Formula  Space group  Method  Result
delta-Lu₆UO₁₂  -  r2SCAN  shortest U–O distance 2.08 Å; shortest Lu–O distance 2.17 Å
La₃Pt₄Si₂  #12  r2SCAN  Si 3p orbital occupancy per atom 2.9; silicon 3p band centre (filled states only, Fermi level at zero) -3.07 eV
Na₃Sc(PO₄)₂  #12  r2SCAN  volume per atom 11.8 Å³/atom
ordered Mg₀.₅Zn₀.₅Ni  #139  r2SCAN  bandwidth of hyperbolic dispersion 0.00 eV; average imaginary part of the interband relative permittivity (800–2500 nm) 25
SrCuAu₄Al₂  #166  r2SCAN  volume per atom 19.4 Å³/atom
Al₂SbO₆  #136  r2SCAN  DOS at E_F 0.41 per eV per atom
strontium ye'elimite (Sr₄Al₆O₁₂(SO₄))  #217  r2SCAN  ∂E_g/∂p 26.3 meV/GPa; calculated change in band gap per unit volumetric strain -2.40 eV; calculated change in the smallest direct energy gap per unit volumetric strain -2.40 eV; bulk modulus B 91.2 GPa
Nb₃Au₂  #139  r2SCAN  Nb 4d orbital occupancy per atom 4.3; niobium 4d band centre (filled states only, Fermi level at zero) -1.99 eV; Au 5d orbital occupancy per atom 9.6; gold 5d band centre (filled states only, Fermi level at zero) -5.14 eV